hydroxylated wurtzite ZnO(0001) surface with 5.6 OH per nm² in bridge sites, C atom (in C5H13InNO; bonded to 2 H and 2 C) of the adsorbed product of the step O-InMe(dmp)* + H2O → O-In(OH)(dmp)* + CH4 (earlier: InMe2(dmp) binds at O-H and loses Me as CH4; dmp = 3-dimethylaminopropyl), at a coverage of 0.92/nm² by HSE06 ΔSCF on r2SCAN+rVV10 geometries (remark: its lab check passed, but had no case like this; the slab has an unscreened polarization field; the slab's own field lowers the top's lines by roughly 0.2 eV against the substrate's; the product may have lower forms) → C 1s BE (vs. E_vac of the adsorbate-free surface, one-point calibration to experiment) 288.73 eV
hydroxylated monoclinic ZrO2(-111), with 4.5 bridging OH per nm², C atom (bonded to 2 H, N and C; one of 4 alike) of intact adsorbed Hf(NEtMe)4, coverage 0.75 per nm² by r2SCAN ΔSCF on r2SCAN+rVV10 geometries (remark: its lab check passed, but had no case like this; at best metastable, as a reacted form is lower; a bond of the surface opens) → C 1s BE (vs. E_vac of the adsorbate-free surface, one-point calibration to experiment) 289.65 eV
(0001) face of ruthenium with 25% of its hcp hollows filled by oxygen in a 2×2 superstructure, C atom (in a molecule with no bond to the surface; bonded to 3 H and O) of intact adsorbed SiMe3(OMe), at a coverage of 0.99/nm² by PBEsol ΔSCF on r2SCAN+rVV10 geometries (remark: its lab check passed, but had no case like this) → E_B(C 1s) (E_F = 0, calibrated to one experimental line) 285.95 eV
clean β-Si3N4(0001) slab, C atom (bonded to H, N and 2 C; one of 2 alike) of intact adsorbed SiH3(NiPr2), at a coverage of 0.67/nm² by r2SCAN ΔSCF on r2SCAN+rVV10 geometries (remark: its lab check passed, but had no case like this; the surface is metastable, as it has a lower form; at best metastable, as a reacted form is lower) → C 1s BE (vs. E_vac of the adsorbate-free surface, one-point calibration to experiment) 292.23 eV
dried amorphous SiO2 substrate with exposed, strained silicon sites and 1.4 × 10¹⁴ free OH groups per cm², C atom (bonded to 2 H, C and Si) of intact adsorbed (3-aminopropyl)triethoxysilane, at a coverage of 0.69/nm² by PBEsol ΔSCF on r2SCAN+rVV10 geometries (remark: its lab check passed, but had no case like this; one small patch, and a learned potential made the glass; the surface is metastable, as it has a lower form) → C 1s BE (vs. E_vac of the adsorbate-free surface, one-point calibration to experiment) 290.23 eV
adsorbate-free Cu (110) facet, C atom (in C6H5CoO; bonded to H, 2 C and Co; one of 3 alike) of the adsorbed product of the step CoCp(CO)2 → Co(C5H5)(CO)* + CO*, at a coverage of 0.93/nm² by PBEsol ΔSCF on r2SCAN+rVV10 geometries (remark: its lab check passed, but had no case like this; the product may have lower forms) → E_B(C 1s) (E_F = 0, calibrated to one experimental line) 284.63 eV
F-terminated m-HfO2(-111) (18.3 F nm⁻²), C atom (bonded to 3 H and C; C-C 1.54 Å; one of 2 alike) of intact adsorbed AlEt3, at a coverage of 0.76/nm² by PBEsol ΔSCF on r2SCAN+rVV10 geometries (remark: its lab check passed, but had no case like this; the surface is metastable, as it has a lower form; partly dissociated, with a bond stretched by over 18%; a bond of the surface opens) → C 1s BE (vs. E_vac of the adsorbate-free surface, one-point calibration to experiment) 290.30 eV
hydroxylated α-Al2O3(1-102) surface with 4.1 terminal and 4.1 bridging OH groups per nm², C atom (in C3H9Si; bonded to 3 H and Si; one of 3 alike) of reacted SiMe3Cl (split into C3H9Si (on O) and Cl (on Al)), at a coverage of 0.82/nm² by PBEsol ΔSCF on r2SCAN+rVV10 geometries (remark: its lab check passed, but had no case like this; other products may be lower) → C 1s BE (vs. E_vac of the adsorbate-free surface, one-point calibration to experiment) 289.47 eV
adsorbate-free Mo (110) facet, C atom (bonded to 3 H and C; one of 8 alike) of intact adsorbed Ti(OiPr)4, at a coverage of 0.65/nm² by RPBE ΔSCF on r2SCAN+rVV10 geometries (remark: its lab check passed, but had no case like this) → E_B(C 1s) (E_F = 0, calibrated to one experimental line) 285.24 eV
clean NiSi(010) (Pnma setting, b the shortest axis), C atom (bonded to 3 H and C; one of 2 alike) of intact adsorbed AlMe2(OiPr), at a coverage of 0.44/nm² by RPBE ΔSCF on r2SCAN+rVV10 geometries (remark: its lab check passed, but had no case like this; the thin slab distorts; the surface is metastable, as it has a lower form; at best metastable, as a reacted form is lower) → E_B(C 1s) (E_F = 0, calibrated to one experimental line) 285.09 eV
Pt(111) slab with a p(2×2) array of O adatoms in threefold fcc positions (¼ monolayer), C atom (in C8H10O2Ru; bonded to 3 H and C; one of 2 alike) of the adsorbed product of the step Ru(dmbd)(CO)3 → Ru(dmbd)(CO)2* + CO* (dmbd = 2,3-dimethylbutadiene), at a coverage of 0.94/nm² by r2SCAN ΔSCF on r2SCAN+rVV10 geometries (remark: its lab check passed, but had no case like this; the program warned about the relaxation's electronic state; the product may have lower forms) → E_B(C 1s) (E_F = 0, calibrated to one experimental line) 284.44 eV
pristine hexagonal La2O3(0001), C atom (bonded to 3 H and C) of intact adsorbed acetic acid, at a coverage of 0.83/nm² by r2SCAN ΔSCF on r2SCAN+rVV10 geometries (remark: its lab check passed, but had no case like this; at best metastable, as a reacted form is lower; a little less sure, as it converged slowly) → C 1s BE (vs. E_vac of the adsorbate-free surface, one-point calibration to experiment) 289.32 eV
hydroxylated anatase TiO2(001) surface (4.7 terminal OH/nm²), C atom (in C6H18N3O3Ti; bonded to 3 H and N; one of 5 alike) of the adsorbed product of the step O-Ti(NMe2)3* + O3 → O-Ti(NMe2)2(NMeCH2-OOOH)* (earlier: Ti(NMe2)4 binds at O-H and loses NMe2 as HNMe2), at a coverage of 0.78/nm² by PBEsol ΔSCF on r2SCAN+rVV10 geometries (remark: its lab check passed, but had no case like this; the real surface's full reconstruction is left out; the product may have lower forms) → C 1s BE (vs. E_vac of the adsorbate-free surface, one-point calibration to experiment) 290.92 eV
Ge(100)-p(2×2) (clean, buckled dimers), C atom (bonded to 2 O and C, and to Ge of the surface) of intact adsorbed CF3COOH, at a coverage of 0.78/nm² by PBEsol ΔSCF on r2SCAN+rVV10 geometries → C 1s BE (vs. E_vac of the adsorbate-free surface, one-point calibration to experiment) 291.56 eV
GaN(0001), with NH2 on three in four of the top Ga atoms and NH3 on the rest, C atom (in C5HF6O2, which has no bond to the surface; bonded to O and 2 C; one of 2 alike) of reacted hexafluoroacetylacetone (enol) (split into C5HF6O2 (with no bond to the surface) and H (on N)), coverage 0.95 per nm² by PBEsol ΔSCF on r2SCAN+rVV10 geometries (remark: its lab check passed, but had no case like this; the slab has an unscreened polarization field; the slab's own field lowers the top's lines by roughly 0.2 eV against the substrate's; other products may be lower) → C 1s BE (vs. E_vac of the adsorbate-free surface, one-point calibration to experiment) 291.03 eV
bare TiN(100), C atom (in C12H29N3Ta; bonded to 3 H and C; one of 7 alike) of the adsorbed product of the step Ta(NtBu)(NEt2)3 → Ta(NtBu)(NEt2)2* + NEt2*, coverage 0.86 per nm² by RPBE ΔSCF on r2SCAN+rVV10 geometries (remark: its lab check passed, but had no case like this; the product may have lower forms; the hole is probably overscreened in this small cell) → E_B(C 1s) (E_F = 0, calibrated to one experimental line) 285.73 eV
adsorbate-free (100) surface of Si0.5Ge0.5 with p(2×2)-ordered tilted dimers, C atom (in CH3; bonded to 3 H, and to Si of the surface) of reacted Pt(MeCp)Me3 (split into C8H13Pt (on Ge and Si) and CH3 (on Si)), at a coverage of 0.82/nm² by HSE06 ΔSCF on r2SCAN+rVV10 geometries (remark: its lab check passed, but had no case like this; one random arrangement of the alloy; other products may be lower) → C 1s BE (vs. E_vac of the adsorbate-free surface, one-point calibration to experiment) 288.82 eV
Si(111), with one CH3 on each top Si atom, surface C atom (bonded to 3 H, and to F of the adsorbate; 2.6 Å above the adsorbate-free surface's top heavy atom) beside reacted F2 (split into CH3F (with CH3 from the slab, with no bond to the surface) and F (on Si)), coverage 0.87 per nm² by HSE06 ΔSCF on r2SCAN+rVV10 geometries (remark: other products may be lower) → C 1s BE (vs. E_vac of the adsorbate-free surface, one-point calibration to experiment) 291.93 eV
clean AlN(10-10), C atom (in C4F3; bonded to F and C, and to Al of the surface) of reacted hexafluorobutadiene (split into 3 × F (on Al) and C4F3 (on Al and N)), at a coverage of 1.08/nm² by PBEsol ΔSCF on r2SCAN+rVV10 geometries (remark: its lab check passed, but had no case like this; other products may be lower) → C 1s BE (vs. E_vac of the adsorbate-free surface, one-point calibration to experiment) 290.40 eV
adsorbate-free Au (111) facet, C atom (in C2H6N; bonded to 3 H and N; one of 2 alike) of the adsorbed product of the step SiMe3(NMe2) → SiMe3* + NMe2*, at a coverage of 0.86/nm² by PBEsol ΔSCF on r2SCAN+rVV10 geometries (remark: its lab check passed, but had no case like this; the real surface's full reconstruction is left out; the product may have lower forms) → E_B(C 1s) (E_F = 0, calibrated to one experimental line) 284.67 eV
bare Rh(111), C atom (bonded to 3 H and Pt; one of 2 alike) of intact adsorbed Pt(MeCp)Me3, coverage 1.01 per nm² by RPBE ΔSCF on r2SCAN+rVV10 geometries (remark: its lab check passed, but had no case like this; partly dissociated, with a bond stretched by over 18%) → E_B(C 1s) (E_F = 0, calibrated to one experimental line) 283.23 eV
bare diamond(100), with symmetric dimers (2×1), C atom (in CH3O; bonded to 3 H and O) of reacted MeOH (split into CH3O (on C) and H (on C)), at a coverage of 0.99/nm² by HSE06 ΔSCF on r2SCAN+rVV10 geometries (remark: other products may be lower) → C 1s BE (vs. E_vac of the adsorbate-free surface, one-point calibration to experiment) 291.70 eV, C 1s binding energy shift relative to the substrate peak 0.70 eV